Crystal	Space group	Case	Functional	Remark	Result
AuIn<sub>3</sub>	Fm-3m	-	GGA-PBEsol	doubtful: the cell and its end members may not have kept one structure	mixing energy relative to Au and In in the Im-3m structure -15.37 meV atom⁻¹
Y4O3	Fmmm	-	r²SCAN	-	V/N 16 A^3/atom
Ag<sub>2</sub>MgGeS<sub>4</sub> (100) surface	I-4	5.6-Å-thick slab	HSE	-	conduction band minimum below the vacuum level 3.5 eV
Mn6Cu5AuGa6	P-62m	far pair	HSE	-	mean density of states in a window of roughly ±0.4 eV centred on E<sub>F</sub> 0.326 states/eV per atom; spin polarization ratio near the Fermi energy -51.78 %; total spin magnetic moment of the cell 45.88 Bohr magnetons; maximum local spin moment 4.026 Bohr magnetons
B<sub>3</sub>P<sub>2</sub>As	P3m1	-	SCAN+rVV10	doubtful: it includes the strain energy of another functional's geometry	formation enthalpy -0.4 eV atom⁻¹
Ti<sub>3</sub>Zr<sub>2</sub>N<sub>5</sub> (010) surface	Immm	8.8-Å-thick slab	HISS	-	work function φ 2.2 eV
RuWHfC	P-6m2	Mo<sub>W</sub>, 1/8 substitution	HSE	-	mean density of states in a window of roughly ±0.4 eV centred on E<sub>F</sub> 0.405 states/eV per atom
AgAuPdCa (100) surface	I-4m2	6.3-Å-thick slab	GGA-PBEsol	-	specific surface energy 1.0 J/m2
ZnCaO<sub>2</sub>	P3<sub>1</sub>21	Ga<sub>Zn</sub>, 1/9 substitution	HSE	-	calculated width of the largest electronic gap close to E<sub>F</sub> 3.649 eV; calculated electronic gap between occupied and empty levels 0.000 eV
Fe<sub>5</sub>Cr<sub>4</sub>	I4/mmm	Cr-site vanadium, 1/12 substitution	r²SCAN	doubtful	mean density of states in a window of roughly ±0.4 eV centred on E<sub>F</sub> 0.602 states/eV per atom; spin polarization ratio near the Fermi energy 7.34 %; total spin magnetic moment of the cell 35.78 Bohr magnetons; maximum local spin moment 2.676 Bohr magnetons
CrLa<sub>2</sub>O<sub>6</sub> (001) surface	C2/c	16.0-Å-thick slab	SevenNet-l3i5 (machine-learned potential)	-	specific surface energy 0.6 J/m2
ZrHfS<sub>4</sub>	-	V<sub>S</sub><sup>0</sup> (next to 1 Hf and 2 Zr) in a sheet, 24-atom supercell	GGA-PBEsol	doubtful: the moment doesn't fit the electron count, so bands are partly filled on this k-mesh	total spin magnetic moment of the cell 1.708 Bohr magnetons; maximum local spin moment 0.219 Bohr magnetons
Sn<sub>4</sub>Pd<sub>2</sub>Ir (11-20) surface	R-3m	10.5-Å-thick slab	r²SCAN	-	specific surface energy 1.0 J/m2
Ag<sub>3</sub>Au<sub>2</sub>La<sub>4</sub>	P-3m1	V<sub>Ag</sub><sup>0</sup> (11-fold site), 36-atom supercell	r²SCAN	-	mean density of states in a window of roughly ±0.4 eV centred on E<sub>F</sub> 0.731 states/eV per atom
Sc<sub>2</sub>Ge<sub>2</sub>O<sub>7</sub> (scandium pyrogermanate)	P2<sub>1</sub>/c	-	r²SCAN	-	formation enthalpy -2.8 eV atom⁻¹
glaserite-type Mo<sub>2</sub>NaK<sub>3</sub>O<sub>8</sub>	P-3m1	-	GGA-PBEsol	-	calculated width of the largest electronic gap close to E<sub>F</sub> 4.551 eV; calculated electronic gap between occupied and empty levels 4.551 eV